First-principles data

Q: What does hybrid DFT (HSE06) give for Hf3NbO8 (Cmmm, no. 65)?
A: The density of states within about 0.4 eV of the Fermi level is 0.254 states/eV per atom.

Task: estimate the hybrid DFT (HSE06) result for RuPtAl2 (P4/mmm, no. 123) (P4/mmm configuration, 67% heteroatomic pairs).
Answer: density of states within about 0.4 eV of the Fermi level 0.114 states/eV per atom

Task: estimate the HISS result for LaCoGe (P4/nmm) (spins alternating (100) planes).
Answer: density of states within about 0.4 eV of the Fermi level 0.361 states/eV per atom, spin polarisation near the Fermi level 20.11 % and largest spin moment on one atom 1.817 μB

Task: estimate the EV93 result for SnPb9Si2 (P-4m2, no. 115).
Answer: density of states within about 0.4 eV of the Fermi level 0.247 states/eV per atom

Task: estimate the DFT (r2SCAN) result for CrFeB2 (Cmcm, no. 63).
Answer: density of states within about 0.4 eV of the Fermi level 0.531 states/eV per atom, spin polarisation near the Fermi level -18.36 % and largest spin moment on one atom 2.496 μB

Task: estimate the hybrid DFT (HSE06) result for CrIrZn4 (C2/m, no. 12) (remark: not the ground state).
Answer: density of states within about 0.4 eV of the Fermi level 0.290 states/eV per atom and largest spin moment on one atom 3.880 μB

Q: What does r2SCAN+rVV10 give for CrCoPt6 (P4mm, no. 99) (+2% equibiaxial strain in (001))?
A: The density of states within about 0.4 eV of the Fermi level is 1.005 states/eV per atom and the largest spin moment on one atom is 3.263 μB.

Q: What does DFT (r2SCAN) give for NbSTe (Cm, no. 8)?
A: The density of states within about 0.4 eV of the Fermi level is 0.624 states/eV per atom.

Q: What does hybrid DFT (HSE06) give for Ge4Si5C3 (P3m1)?
A: The density of states within about 0.4 eV of the Fermi level is 0.064 states/eV per atom.

Q: What does rSCAN give for CrIr2 (I4/mmm) (on the lattice of CrPt2)?
A: The density of states within about 0.4 eV of the Fermi level is 0.900 states/eV per atom and the largest spin moment on one atom is 2.852 μB.

Task: estimate the rev-vdW-DF2 result for Pt5SSe8Te (P3m1) (-1% biaxial strain in the (0001) plane) (remark: doubtful).
Answer: density of states within about 0.4 eV of the Fermi level 0.324 states/eV per atom

Q: What does DFT (r2SCAN) give for Pd6MnNiS8 (P2/m, no. 10)?
A: The density of states within about 0.4 eV of the Fermi level is 0.257 states/eV per atom, the spin polarisation near the Fermi level is 3.57 % and the largest spin moment on one atom is 3.987 μB.